Computed values

rev-vdW-DF2//r2SCAN+rVV10 run on amorphous SiO2 with 4.1 OH/nm², reaction [C4H7O2]* + Ru(EtCp)2 → EtCp* + [C4H7O2]Ru(EtCp) (Ru(EtCp)2 = bis(ethylcyclopentadienyl)ruthenium) at a full inhibitor layer of butanoic acid (bound by nPrCOOH + OH* → C4H7O2* + H2O; 3.4 per nm²), less one molecule per cell,, lateral cell area: 1.45 nm² (remark: not checked against measurements; from a constrained structure, not a true saddle; one patch of a glass that a learned potential made; the slab has a lower form) finished: transition-state energy relative to the separated reactants = 3.27 eV, activation barrier from the adsorbed state = 3.98 eV